Simulation summary

Compound & Symmetry & Case & Method & Remark & Energy of substitution [eV] \\
\hline
ScNbAs & P4/nmm & Hf on the Sc site, 1 out of 8 & PET-OMAD-S (machine-learned potential) & - & 0.5 \\
Ga3AlN3P & R3m & C on the N site, 1 out of 12 & HSE06 hybrid DFT & doubtful: it includes the strain energy of another functional's geometry & 3.0 \\
TiNbW2N4 & Amm2 & F on the N site (next to 2 Nb, 1 Ti and 3 W), 1 out of 12 & OFR2 & doubtful: it includes the strain energy of another functional's geometry & 2.3 \\
zircon-type lutetium vanadate & - & Ta on the Lu site, 1 out of 6 & HSE06 hybrid DFT & - & 3.6 \\